DFT results

Formula; Space group; Functional; Calculated direct band gap [eV]
BiPS4; Ibca, no. 73; PBE0; 3.16